crystal & method & result \\
\hline
0.5% tensile-strained F–Ge₁Si₁–H slab at a sheet electron density of 1.5×10¹³ cm⁻² & LDA (rigid bands) & band gap change due to the Stark effect 26 meV \\
CN|Ge1Si1|Br at +2% strain with 20×10¹² electrons per cm² & LDA (rigid bands) & band gap change due to the Stark effect 1 meV; applied gate voltage -2.20 V; capacitance equivalent thickness 1.93 nm \\